First-principles data

formula & symmetry & functional & shear modulus [GPa] & Young's modulus [GPa] \\
\hline
Sc$_2$Ti$_5$Al$_{13}$ & P4/mmm, No. 123 & r2SCAN & 68 & 167 \\
Cd2AlTaO6 & R3 & r2SCAN & 57 & 153 \\